r2SCAN+rVV10 run on cubic Ca26 Mg1 O27 [Fm-3m] finished: V/N = 13.5 Å³ per atom
RPBE run on tetragonal Cu2 La1 Si2(1 0 3) surface [I4/mmm] (remark: on (103), nearest to Si) finished: dissociative adsorption barrier of gas-phase N2 (RPBE) = 1.47 eV, activation barrier E_a for N2(ads) dissociation calculated with the RPBE functional = 1.60 eV, DFT-RPBE transition state energy for dissociative chemisorption of N2 = 1.47 eV, final-state energy E_FS for N2 dissociation (adjacent fragments, RPBE) = -0.15 eV
r2SCAN+rVV10 run on cubic Hf1 S1 Se1 [F-43m] finished: V/N = 24.1 Å³ per atom
r2SCAN meta-GGA run on Si: the Si(001) surface with 3 O and 3 H added, structure 5f0f78 finished: total energy change from the initial state = -0.48 eV
r2SCAN meta-GGA run on tetragonal Ge2 Rh2 Th1 [I4/mmm] finished: calculated electronic band gap = 0.00 eV
PySCF (B3LYP, small basis) run on HF/trifluoroacetic acid at 290 °C and 10000 Pa (remark: the pressure is the additive's, beside 1,000 Pa of HF) finished: additive's share of the nitride etching rate = 0.58, E_TS (additive-assisted, on oxide) = 0.11 eV, log₁₀(nitride etch rate, nm/min) = -1.38, decimal logarithm of the selectivity in favour of nitride = 1.95
r2SCAN+rVV10 run on cubic Ba3 Ir4 Sn4(1 1 0) surface [I-43m] finished: specific surface energy = 1.13 J/m²
r2SCAN meta-GGA run on trigonal Ga1 In2 Ni2 [P-3m1] finished: V/N = 16.2 Å³ per atom
r2SCAN+rVV10 run on monoclinic I1 In1 Te1 [P21/c] finished: net magnetic moment μ = 0.00 μB per atom
r2SCAN meta-GGA run on monoclinic B2 Ir3 Y1 [C2/m] finished: net magnetic moment μ = 0.00 μB per atom
r2SCAN meta-GGA run on K2NiF4-type Cs2CdCl4 [I4/mmm] finished: E_ST(h⁺) = 0.87 eV, self-trapped hole (STH) level above E_v = 2.62 eV
r2SCAN+rVV10 run on cubic Cd1 F8 Sr3 [Pm-3m] finished: net magnetic moment μ = 0.00 μB per atom
r2SCAN+rVV10 run on tetragonal Hf2 Na1 Pd5 Th1(0 0 1) surface [P4/nmm] finished: E_vac − E_F = 2.33 eV
r2SCAN meta-GGA run on tetragonal vanadyl arsenate [P4/n] finished: mass per unit volume = 4.09 g cm⁻³, decomposition energy (negative if stable) = 6 meV atom⁻¹, atomization energy per atom = 4.97 eV per atom
r2SCAN+rVV10 run on orthorhombic Cl5 Ho1 K2 [Pnma] finished: mass per unit volume = 3.40 g cm⁻³, decomposition energy (negative if stable) = -26 meV atom⁻¹
r2SCAN meta-GGA run on cubic Au1 Ba2 O6 Sc1 [Fm-3m] finished: net magnetic moment μ = 0.00 μB per atom
DFT (PBEsol) run on SmThNF4 [R-3m] (remark: 4f moments left out) finished: net magnetic moment μ = 0.00 μB per atom
r2SCAN meta-GGA run on tetragonal Be1 C1 Mg1 [P4/nmm] finished: mass per unit volume = 2.77 g cm⁻³, atomization energy per atom = 4.33 eV per atom
r2SCAN meta-GGA run on LaCu4Al8 [I4/mmm] finished: net magnetic moment μ = 0.00 μB per atom
Our DFT code (PBEsol) run on AlN: AlN with 2 C and 1 H added, structure 0beba0 finished: total energy change from the initial state = 0.49 eV
HSE (33% exact exchange) defect energies in mass action run on AlSb, doped with 10^19.9 cm⁻³ Be, grown at 900 °C with anion share 0.7 (remark: in holes, at the solubility limit) finished: log₁₀(doping limit/cm⁻³) = 19.61
optB86b-vdW run on rhombohedral Li1 O6 Sb1 Te1 [R3] finished: formation enthalpy = -1.39 eV per atom
r2SCAN meta-GGA run on orthorhombic Ba1 Mg1 Pt1(0 0 1) surface [Pnma] finished: specific surface energy = 0.61 J/m²
r2SCAN meta-GGA run on ThCr2Si2-type PrNi2As2 (remark: 4f moments left out) finished: net magnetic moment μ = 0.00 μB per atom
r2SCAN meta-GGA run on hexagonal Al2 Ba4 Hf2 O11 [P63/mmc] finished: net magnetic moment μ = 0.00 μB per atom
HSE (33% exact exchange) defect energies in mass action run on GaSb, doped with 10^19.6 cm⁻³ Zn, grown at 600 °C with anion share 0.5 finished: log10 of the p-type carrier density in 1/cm³ = 19.60, log10 of the compensating charge concentration in cm⁻³ = 13.77, dopant supersaturation = -0.435 eV
r2SCAN meta-GGA run on tetragonal Ba1 La2 O7 Sc2 [P42/mnm] finished: net magnetic moment μ = 0.00 μB per atom
DFT (PBEsol) run on Ca on GaP(110) finished: log₁₀(midgap DOS) = 13.93 per eV and cm², work of separation = 3.00 J/m²
r2SCAN meta-GGA run on orthorhombic Ac1 Cu1 Se2 [Pnma] finished: formation enthalpy = -1.56 eV per atom
HSE06 hybrid DFT run on AgAl5S8 [F-43m] finished: calculated electronic band gap = 2.41 eV
DFT (PBEsol) run on GaInSb2 at a strain of −0.8% finished: excess energy over the binary phases = 15.6 meV atom⁻¹
r2SCAN meta-GGA run on rhombohedral Ag1 Ba1 Pd2 [R-3m] finished: net magnetic moment μ = 0.00 μB per atom